Simulation summary

optB88-vdW//r2SCAN+rVV10 predicts that the reaction Hf(OtBu)4 → Hf(OtBu)3* + OtBu* (Hf(OtBu)4 = tetrakis(tert-butoxo)hafnium) at a full inhibitor layer of (dimethylamino)trimethylsilane (bound by SiMe3(NMe2) → SiC5H14N* + ½ H2; 2.0 per nm²) on bare W(110) (1.48 nm² cell) (remark: not checked against measurements; from a constrained structure, not a true saddle; the inhibitors move aside, over an unknown barrier) has a transition-state energy (relative to the separated reactants) of 2.90 eV, an activation barrier (from the adsorbed state) of 3.98 eV and a shift of the transition-state energy by the inhibitor (inhibited less uninhibited surface, each at its best site) of 5.32 eV.
rev-vdW-DF2//r2SCAN+rVV10 predicts that the reaction [C2H3O2]* + HfCp2Cl2 → Cl* + [C2H3O2]Hf(C5H5)2Cl (HfCp2Cl2 = dichlorobis(cyclopentadienyl)hafnium) at a full inhibitor layer of acetic acid (bound by AcOH + OH* → C2H3O2* + H2O; 3.4 per nm²) on a-SiO$_{2}$ slab with 4.1 surface OH per nm² (A = 1.45 nm² per cell) (remark: not checked against measurements; a spectator ligand has slipped on or left its metal; from a constrained structure, not a true saddle; one patch of a glass that a learned potential made; the slab has a lower form) has a transition-state energy (relative to the separated reactants) of 1.44 eV and an activation barrier (from the adsorbed state) of 2.28 eV.
rev-vdW-DF2//r2SCAN+rVV10 predicts that the reaction [C6H3N3]H* + RuO4 → [C6H3N3]ORuO2(OH)* at a full inhibitor layer of benzotriazole (bound by benzotriazole + NH2* → C6H4N3* + NH3; 3.4 per nm²) on a-Si$_{3}$N$_{4}$ with an areal density of 4.3 per nm² for NH$_{2}$ and 4.3 per nm² for NH (A = 1.16 nm² per cell) (remark: not checked against measurements; its edge-sharing tetrahedra may be unusually reactive; one patch of a glass that a learned potential made; the slab has a lower form) has a transition-state energy (relative to the separated reactants) of 0.42 eV, an activation barrier (from the adsorbed state) of 0.93 eV and a reaction energy (from the separated reactants to the adsorbed products) of -1.13 eV.
optB88-vdW//r2SCAN+rVV10 predicts that the reaction [C2H3O2]* + Mo(MeCp)(CO)2(NO) → [C2H3O2]Mo(MeCp)(CO)(NO)* + CO (Mo(MeCp)(CO)2(NO) = dicarbonyl(methylcyclopentadienyl)(nitrosyl)molybdenum) at a full inhibitor layer of acetic acid (bound by AcOH + OH* → C2H3O2* + H2O; 5.4 per nm²), less one molecule per cell, on a-Al$_{2}$O$_{3}$ slab with 7.2 surface OH per nm² (A = 1.11 nm² per cell) (remark: not checked against measurements; an unconfirmed saddle; one patch of a glass that a learned potential made; the reference layer relaxed to a lower form; the slab has a lower form) has a transition-state energy (relative to the separated reactants) of 0.74 eV and an activation barrier (from the adsorbed state) of 1.89 eV.
optB88-vdW//r2SCAN+rVV10 predicts that the reaction RuO4 → RuO3* + O* at a full inhibitor layer of iodoethane (bound by EtI → C2H4* + I* + ½ H2; 2.5 per nm²), less one molecule per cell, on Ru (0001), bare (A = 1.57 nm² per cell) (remark: not checked against measurements) has a transition-state energy (relative to the separated reactants) of -4.87 eV and a shift of the transition-state energy by the inhibitor (inhibited less uninhibited surface, each at its best site) of -0.31 eV.
r2SCAN+rVV10 predicts that the reaction O-[C4H12NSi]* + Hf(NMe2)4 → O-Hf(NMe2)3* + [C4H12NSi]NMe2 (Hf(NMe2)4 = tetrakis(dimethylamido)hafnium) at a full inhibitor layer of bis(dimethylamino)dimethylsilane (bound by SiMe2(NMe2)2 + H* → SiC4H12N* + C2H7N; 1.7 per nm²), less one molecule per cell, on a-HfO$_{2}$ slab with 6.7 surface OH per nm² (A = 1.19 nm² per cell) (remark: not checked against measurements; from a constrained structure, not a true saddle; one patch of a glass that a learned potential made) has a transition-state energy (relative to the separated reactants) of -0.34 eV and an activation barrier (from the adsorbed state) of 1.11 eV.